Computed values

HSE06 gives a neutral O vacancy in AgTaSiO5 in C2/c a total magnetic moment change ΔM upon vacancy formation of 0.00 Bohr magnetons.
r²SCAN predicts that the Va_Pb^0 defect in Pb8LiK7O12 in #146 has a total magnetic moment change ΔM upon vacancy formation of 0.00 Bohr magnetons.
r²SCAN+rVV10 gives a neutral Zn vacancy in ZnBeTe2 in I-42d a total magnetic moment change ΔM upon vacancy formation of 0.00 Bohr magnetons.
r²SCAN predicts that the Va_O^0 defect in Ti4Cu3YO12 in #204 has a total magnetic moment change ΔM upon vacancy formation of -2 Bohr magnetons.
r²SCAN gives the Va_Si^0 defect in V2SiO4 in #51 a total magnetic moment change ΔM upon vacancy formation of 0.08 Bohr magnetons.
r²SCAN+U predicts that the Va_O^0 defect in W4Bi11LaTe4O42 in #1 has a total magnetic moment change ΔM upon vacancy formation of 0.00 Bohr magnetons.
r²SCAN predicts that a neutral Th vacancy in Na3Ba2Th3F18 in Im-3m has a total magnetic moment change ΔM upon vacancy formation of 0.00 Bohr magnetons.
r²SCAN predicts that a neutral N vacancy in ThZnAsN in R-3m (remark: unsure) has a total magnetic moment change ΔM upon vacancy formation of 0.00 Bohr magnetons.
r²SCAN+rVV10 predicts that the Va_N^0 defect in ZrSc2N2 in #164 has a total magnetic moment change ΔM upon vacancy formation of 0.84 Bohr magnetons.
HSE06 gives the Va_O^0 defect in orthorhombic Mo3In2O12 a total magnetic moment change ΔM upon vacancy formation of 0.00 Bohr magnetons.
r²SCAN+rVV10 predicts that the Va_Te^0 defect in Ba3Ge2Si2Te in #11 has a total magnetic moment change ΔM upon vacancy formation of 0.00 Bohr magnetons.
r²SCAN predicts that the Va_O^0 defect in VCu2O4 in #141 has a total magnetic moment change ΔM upon vacancy formation of -2 Bohr magnetons.
r²SCAN+rVV10 predicts that the Va_Te^0 defect in RuTeS in #61 has a total magnetic moment change ΔM upon vacancy formation of 0.00 Bohr magnetons.
r²SCAN predicts that a neutral C vacancy in Ta5NbC6 in C2/m has a total magnetic moment change ΔM upon vacancy formation of 0.00 Bohr magnetons.
LDA predicts that the Va_Sn^0 defect in SnPdSc in #216 has a total magnetic moment change ΔM upon vacancy formation of 0.00 Bohr magnetons.
r²SCAN gives the Va_S^0 defect in Ca9Ge2S8 in #3 a total magnetic moment change ΔM upon vacancy formation of 0.00 Bohr magnetons.
r²SCAN gives a neutral Ca vacancy in RbCaAu2As2 in P-3m1 a total magnetic moment change ΔM upon vacancy formation of 0.00 Bohr magnetons.
r²SCAN+rVV10 gives the Va_As^0 defect in Ba4AsTe2Br in #139 a total magnetic moment change ΔM upon vacancy formation of 0.91 Bohr magnetons.
r²SCAN predicts that the Va_Zn^0 defect in Zn2Au4Y3 in #38 has a total magnetic moment change ΔM upon vacancy formation of 0.00 Bohr magnetons.
r²SCAN gives the Va_Se^0 defect in Mo6LiNa3Se8 in #2 a total magnetic moment change ΔM upon vacancy formation of 0.00 Bohr magnetons.
r²SCAN+rVV10 gives a neutral Sb vacancy in OsPt2Sb2As2Te2 in Pca21 a total magnetic moment change ΔM upon vacancy formation of 0.91 Bohr magnetons.
r²SCAN gives a neutral O vacancy in Zr24IrO47 in P1 a total magnetic moment change ΔM upon vacancy formation of 0.00 Bohr magnetons.
r²SCAN+rVV10 gives the Va_Nb^0 defect in PdNi2Nb in #139 a total magnetic moment change ΔM upon vacancy formation of 0.00 Bohr magnetons.
r²SCAN+U gives a neutral O vacancy in CdMn12Al7Si11O44(AsO4) in P1 a total magnetic moment change ΔM upon vacancy formation of 0.00 Bohr magnetons.
r²SCAN predicts that the Va_O^0 defect in InScO in #166 has a total magnetic moment change ΔM upon vacancy formation of 0.00 Bohr magnetons.
r²SCAN predicts that the Va_B^0 defect in RaBiO5B in #190 has a total magnetic moment change ΔM upon vacancy formation of 1 Bohr magnetons.
HSE06 predicts that a neutral O vacancy in CsNbTeO6 in P312 has a total magnetic moment change ΔM upon vacancy formation of 0.00 Bohr magnetons.
r²SCAN+rVV10 predicts that the Va_W^0 defect in WSeS in #164 has a total magnetic moment change ΔM upon vacancy formation of 0.00 Bohr magnetons.
r²SCAN predicts that the Va_Te^0 defect in Mo3Li2Te4 in #2 has a total magnetic moment change ΔM upon vacancy formation of 0.00 Bohr magnetons.
r²SCAN predicts that the Va_O^0 defect in W7Na16TeO32 in #215 has a total magnetic moment change ΔM upon vacancy formation of 0.00 Bohr magnetons.
r²SCAN gives the Va_Fe^0 defect in AlFe3Si2 in #123 a total magnetic moment change ΔM upon vacancy formation of 0.00 Bohr magnetons.
r²SCAN predicts that the Va_Mg^0 defect in Al2Mg2LiPTe4 in #20 has a total magnetic moment change ΔM upon vacancy formation of 0.00 Bohr magnetons.